crystal & system & theory & remark & Zn 2p3/2 XPS binding energy referred to the vacuum level of the surface before adsorption and calibrated to a single measured peak [eV] \\
\hline
clean amorphous InGaZnO$_{4}$ surface & surface Zn atom (bonded to 3 O, and to As of the adsorbate; 1.6 Å below the adsorbate-free surface's top heavy atom) beside intact adsorbed AsH3, coverage 0.86 per nm² & r2SCAN ΔSCF on r2SCAN+rVV10 geometries & its lab check passed, but had no case like this; one small patch, and a learned potential made the glass; its calibration, in a metal, may not carry over & 1027.69 \\
hydroxylated (0001) slab of wurtzite ZnO (bridging OH: 5.6 nm⁻²) & surface Zn atom (bonded to 3 O, and to O of the adsorbate; 1.2 Å below the adsorbate-free surface's top heavy atom) beside the adsorbed product of the step O-ZnEt* + H2O → O-Zn(OH)* + C2H6 (earlier: ZnEt2 binds at O-H and loses Et as C2H6), coverage 0.92 per nm² & PBEsol ΔSCF on r2SCAN+rVV10 geometries & its lab check passed, but had no case like this; the slab has an unscreened polarization field; the slab's own field lowers the top's lines by roughly 0.2 eV against the substrate's; its calibration, in a metal, may not carry over; the product may have lower forms & 1024.18 \\